Calculated properties

Mg2CaAsN (C2/m) | DFT (PBE) (remark: doubtful: the cell and its end members may not have kept one structure) | mixing enthalpy with respect to P-3m1 CaMg2N2 and P-3m1 CaMg2As2: 130.2 meV per atom